{"compound": "Au3Al intermetallic", "space_group": "P4/mmm, tetragonal", "method": "PBEsol", "E_f [eV atom⁻¹]": -0.22}
{"compound": "lanthanum aluminum silicide LaAlSi2", "space_group": "P-3m1, trigonal", "method": "PBEsol", "E_f [eV atom⁻¹]": -0.55}
{"compound": "SrAg5Ga intermetallic", "space_group": "I-4m2, tetragonal", "method": "SevenNet-l3i5 (machine-learned potential)", "E_f [eV atom⁻¹]": -0.18}
{"compound": "B1 Bi1 Ca1 O4", "space_group": "C2/m, monoclinic", "method": "r²SCAN", "E_f [eV atom⁻¹]": -2.36}